1. OH-terminated amorphous InGaZnO4 (6.9 OH nm⁻²), surface O atom (bonded to H and 2 Zn, and to Ga of the adsorbate; donating an H bond to Cl; 0.8 Å below the adsorbate-free surface's top heavy atom) beside reacted GaCl3 (split into Cl2Ga (on O) and Cl (on Zn)), adsorbed at a surface density of 0.86 × 10¹⁴ per cm²: PBEsol ΔSCF on r2SCAN+rVV10 geometries (remark: its lab check passed, but had no case like this; one small patch, and a learned potential made the glass; the surface is metastable, as it has a lower form; other products may be lower) O 1s binding energy (referenced to the vacuum level of the adsorbate-free surface, calibrated to one measured line) 537.12 eV, O 1s BE shift from the substrate signal 2.48 eV
2. gallium-doped Hf0.5Zr0.5O2 in the polar Pca2_1 phase, Ga on 6.25% of cation sites with compensating V_O on 1.56% of O sites, (001) epitaxial film, biaxial strain of -1%, alloy modelled by one Hf15Zr15Ga2O63 SQS, spatially uniform switching via a tetragonal structure: r2SCAN (remark: the same calculation in r2SCAN+rVV10 missed its lab check; real films switch at far lower fields) ideal coercive field from the steepest point of the switching energy profile, forward 11.2 MV/cm, intrinsic Ec from the steepest slope of the path (backward) 6.4 MV/cm
3. ferroelectric orthorhombic HfO2, La substituting for Hf (La_Hf), lowest-energy structure taken separately for each charge: HSE06 (remark: not checked against measurements) V_rel (q = -1, EF = VBM) 14.3 Å³, relaxation volume in charge state -1 with the Fermi level at the conduction band minimum 12.9 Å³, strain derivative of the defect formation energy, dE_f/dε, for biaxial tension in the (001) plane, q = -1, EF at the VBM -272 meV/%, ∂E_form/∂ε for [100] uniaxial loading with free lateral relaxation, tensile strain positive, charge -1, Fermi energy at the VBM -58 meV/%
4. gas-phase dissociation AlMeI2 → AlI2 + CH3: PBE0-D3(BJ)//ωB97X-D3(BJ) (remark: not checked against measurements) ΔE_diss(0 K) 3.27 eV
5. 0.25 ML O(hcp)-(2×2)/Ru(0001) + 11.9 Cl(ads) per nm², reaction 1/2 Cl2(g) → Cl(surface), 1.01 nm² surface cell: RPBE//r2SCAN+rVV10 (remark: r2SCAN+rVV10 missed its lab check; a rebuilt layer, which a real surface needn't reach) integral reaction energy at this coverage, averaged from zero coverage -0.76 eV, mean energy change of the reaction on going from 7.9 nm⁻² to this coverage 0.21 eV
6. Ru_6/SiO2(101) (α-cristobalite, 4.9 Si-CH3 nm⁻²), most favorable adsorption geometry found, cluster unreacted with the surface: PBEsol (remark: the same calculation in r2SCAN+rVV10 missed its lab check) energy per metal atom referenced to the bulk phase of the metal 3.29 eV, energy released per atom on forming the adsorbed cluster from free gas-phase atoms (positive if exothermic) 4.48 eV
7. the gas-phase dissociative ionization e⁻ + IrH(PF3) → Ir(PF3) + H⁺ + 2 e⁻: r2SCAN-D4//ωB97X-D3(BJ) (remark: not checked against measurements; includes a large, rough spin-orbit shift) thermochemical reaction threshold ΔE(0 K) 16.42 eV
8. TiN(111) surface with a full O monolayer at bulk-continuation N sites, one in three O present as O-H, (cyclopentadienyl)tris(dimethylamido)hafnium adsorbed, 0.93 nm² supercell, gas pressure 10 Pa: transition-state theory on r2SCAN+rVV10 (remark: not checked against measurements; crowded by its periodic images) log10 θ_mol,eq (fractional, non-reactive) at 250 °C -3.4
9. bare Mo(110) surface, MoCl5 adsorbed on a full inhibitor layer of butylamine (bound by BuNH2 → C4H10N* + ½ H2; 5.9 per nm²), less one molecule per cell,, 1.54 nm² supercell: transition-state theory on rev-vdW-DF2//r2SCAN+rVV10 (remark: not checked against measurements; it binds more strongly between the inhibitors; the adsorbed precursor is ionized, so this holds only at about one per cell; with estimated vibrations) Arrhenius desorption activation energy of the intact molecule at 400 °C 1.43 eV, log10 of the first-order rate constant for molecular desorption in s⁻¹ at 250 °C 3.0, log10 of the first-order rate constant for molecular desorption in s⁻¹ at 400 °C 6.1, log10 of the first-order rate constant for molecular desorption in s⁻¹ at 550 °C 8.1
10. H-terminated Si(110) (one H per top Si atom) with 4.8 H per nm² replaced by F, removal of one surface atom as SiF4(g), 1.25 nm² surface cell: RPBE//r2SCAN+rVV10 (remark: not checked against measurements; an upper bound) ΔE_removal at the most favorable site found, with any ligands drawn from the surface 3.51 eV
11. Ir(C2H4)Cl2(a) → IrCl2(a) + C2H4(a) on the iridium (111) surface: optB88-vdW//rev-vdW-DF2 (remark: this method puts whole depositions too far uphill; a bond is so stretched that an adsorbate may be little more than its pieces) energy change of the surface reaction, each species adsorbed on its own -0.19 eV
12. gaseous [LiI]2: PBE0-D3(BJ) Li-L bond length (L bound through I) 2.573 angstrom, q_IAO of the central Li 0.75 e, q(Li) of the central atom from Bader analysis 0.90 e, intramolecular distance between the two central atoms 2.799 angstrom
13. amorphous In-Zn oxide (In:Zn = 1:3), O atom (bonded to 4 Zn; 3.68 Å from the defect) at interstitial H (charge -1; as H on metal; nearest metals Zn at 1.7 Å, Zn at 1.8 Å, In at 2.7 Å, Zn at 2.7 Å and Zn at 2.9 Å): HSE06 on r2SCAN geometries (remark: such values missed their lab check; a learned potential made the glass; usually not the lowest form at this charge) nuclear quadrupole coupling constant C_Q of ¹⁷O 3.35 MHz
14. oxygen vacancy near the interface between a HfO2/SiO2 stack and Si0.75Ge0.25(001) strained to the silicon lattice, 1.2 Å into the amorphous SiO2 from interface 1, the upper (001) face of Si0.75Ge0.25 against SiO2, total charge +1, reaction: among the atoms of Si-H-Si, a step that breaks Si-H and forms O-H: HISS + transition-state theory with a kT/h prefactor (remark: one path at one site in one model; a more direct path may be much lower; the products have a lower arrangement; not checked against measurements) common logarithm of the zero-point-corrected back-reaction rate in s⁻¹ at 125 °C -1.3, common logarithm of the zero-point-corrected back-reaction rate in s⁻¹ at 400 °C 4.7
15. polar orthorhombic (Pca21) HfO2 with Al on 12.5% of the cation sites, Ce on 6.25% of the cation sites and compensating vacancies on 3.12% of the O sites, stress-free, one quasi-random Hf26Al4Ce2O62 cell: r2SCAN+rVV10 (remark: not checked against measurements) cell length a 5.236 angstrom, b lattice parameter 4.974 angstrom, c 5.051 angstrom
16. reaction Ti(N(CH3)2)3(Cp)* → Ti(CH3NCH2)(N(CH3)2)2(Cp)* + H* on Si-terminated TiSi(210) (axes b < c < a): r2SCAN+rVV10//rev-vdW-DF2 (remark: the same calculation in rev-vdW-DF2 missed its lab check) intrinsic activation energy of the surface step, from the adsorbed reactant 0.82 eV, apparent activation barrier, referenced to the gas-phase reactant -0.45 eV
17. wurtzite AlN co-doped with Li (8.33% of cation sites) and Ti (16.7% of cation sites), fully relaxed, single Al36Ti8Li4N48 SQS: HSE06 longitudinal bulk acoustic wave velocity along the c axis, open circuit 9.43 km s⁻¹
18. hydroxyl-covered wurtzite ZnO(0001) (bridging OH coverage 5.6 nm⁻²), reaction O-H* + Hf(NMe2)4 → O-Hf(NMe2)3* + HNMe2 (Hf(NMe2)4 = tetrakis(dimethylamido)hafnium), 1.08 nm² supercell, gas pressure 10 Pa: transition-state theory on r2SCAN+rVV10 (remark: this method missed its lab check on sticking probabilities; crowded by its periodic images; the polar slab has an unscreened field) log10 kr (reverse reaction, kr in s⁻¹) at 250 °C 6.4, log10 of the reactive sticking coefficient at 250 °C 0.0
19. C54 TiSi2 (011) twin boundary with W substituting for Si, 0.88 solute atoms per nm², with a the shortest axis and c the longest: PBEsol (remark: not checked against measurements) segregation energy from the same sort of site in bulk TiSi2 (negative if bound) at the most stable site -0.31 eV
20. SiHCl* ⟶ SiH* + Cl* at the Ni-terminated (100) facet of δ-phase Ni2Si (lattice constants b < a < c): r2SCAN+rVV10//rev-vdW-DF2 (remark: the same calculation in rev-vdW-DF2 missed its lab check) intrinsic activation energy of the surface step, from the adsorbed reactant 0.27 eV
21. Ir substituted at the Zr position in non-crystalline Ru50Zr50, averaged over sites: RPBE on r2SCAN geometries (remark: the same calculation in r2SCAN missed its lab check; a learned potential made the glass; only 1 site gave a value; sites were chosen for an easy hop of the host's atom) activation energy of the vacancy hop relative to that of Zr itself (difference in barriers minus vacancy binding) 0.08 eV
22. cleavage of hydrogen from surface-bound CHOH, with HCO and H both staying adsorbed, on Al3Ta(110) terminated by aluminum: optB88-vdW//rev-vdW-DF2 (remark: not checked against measurements) energy change of the surface reaction, each species adsorbed on its own -0.25 eV
23. bare Cu(111) surface, tetrakis(dimethylamido)hafnium adsorbed on a full inhibitor layer of butyl(dimethylamino)dimethylsilane (bound by SiMe2(nBu)(NMe2) → SiC8H20N* + ½ H2; 1.3 per nm²), 1.48 nm² supercell, gas pressure 10 Pa: transition-state theory on rev-vdW-DF2//r2SCAN+rVV10 (remark: not checked against measurements; with estimated vibrations) log10 θ_mol,eq (fractional, non-reactive) at 250 °C -8.9
24. amorphous 3:1:1 indium-gallium-zinc oxide, In atom (with a share of the trapped electrons; neighbours O at 2.13, 2.14, 2.18 and 2.22 Å; nearest metal In at 3.24 Å; 1.91 Å from the defect) at an O vacancy (charge 0; the missing O was bonded to 3 In; nearest metals In at 1.9 Å, In at 1.9 Å, In at 2.0 Å, Ga at 3.5 Å and In at 3.8 Å): r2SCAN (remark: such values missed their lab check, which had only other elements; a learned potential made the glass) C_Q (e²qQ/h) of ¹¹⁵In 165 MHz, asymmetry ηQ of the quadrupole coupling tensor 0.56
25. the asymmetric 61.9° grain boundary (1 -5 5)/(-7 -1 1) (Σ17) in L12 Al3Lu: RPBE (remark: not checked against measurements; may depend on the cell's size) grain boundary formation energy 0.6 J m-2
26. 12-formula-unit anatase TiO2 cell containing 1 Zn_Ti and 1 oxygen vacancy (V_O), lowest-energy arrangement identified, zero stress, space group Cm (No. 8): PBEsol (remark: not checked against measurements) ω_min of the optical phonons at Γ (35-atom cell, nonanalytic term excluded) 64 cm^-1, frequency of the highest zone-center optical mode (35 atoms per cell, no LO/TO splitting) 919 cm^-1
27. alpha-Al2O3, As substituting for Al (As_Al), defects of charge +2 at 1×10²⁰ cm⁻³, no scattering by free electrons or holes, mean over crystal directions: r2SCAN + T-matrix and Boltzmann transport (remark: this method missed its lab check on dopants that give free carriers; the defect's scattering is probably a little low) lattice thermal conductivity κL at room temperature including only the force-constant perturbation of the defect 36.5 W/mK
28. amorphous-phase Si4O5N2, one Kr atom, single-cell bottleneck in a ring containing 6 silicon, 3 nitrogen and 3 oxygen atoms, center-to-nearest-atom distance 1.98 Å in the pristine glass, closest approach 2.69 Å between Kr and O: r2SCAN+rVV10 (remark: not checked against measurements; a learned potential made the glass) percolation barrier for permeation through the glass, measured from the free gas 2.52 eV, diffusion barrier (highest point on the lowest-barrier path through the glass, relative to the lowest-energy site) 2.81 eV, ZPE correction to the permeation barrier 0.02 eV
29. interstitial H in amorphous In-Ga-Zn oxide (In:Ga:Zn = 1:3:2): DD-PBE0 + transition-state theory with r2SCAN prefactors (remark: a learned potential made the glass; the activation energy is too high, to judge by measurements) standard deviation over samples of Ea for defect diffusion, charge state +1, T from 100 to 400 °C 0.21 eV
30. breaking of the Ti-O bond in a cluster model of TiO2, TiF3-OTi(OH)3, on reaction with HCl in the aqueous phase, 3 more waters included explicitly, 1 mol dm⁻³ etchant with its components already associated, metal first takes up the new ligand: r2SCAN-D4/SMD//B3LYP-D4 (remark: this method missed its lab check; includes the metal's uptake of water; the metal may hold too few waters; forms with a further bridge, which can be much lower, were left out) Gibbs free energy of the reactant complex relative to the separated reactants at 25 °C -23.8 kJ mol⁻¹, G(TS1) − G(separated reactants) for Ti–Cl formation at 25 °C -9.4 kJ mol⁻¹, ΔG(INT1) at 25 °C relative to separated reactants (scissile bond intact, incoming non-water ligand coordinated to the metal) -35.0 kJ mol⁻¹, ΔG(separated reactants → TS2) at 25 °C (H transfer) -12.4 kJ mol⁻¹, relative free energy of the bond-intact second intermediate bearing a new non-aqua ligand on the metal (25 °C, sum of isolated reactants set to zero) -16.5 kJ mol⁻¹, ΔG(TS3, Ti–O cleavage) vs. separated reactants at 25 °C 18.2 kJ mol⁻¹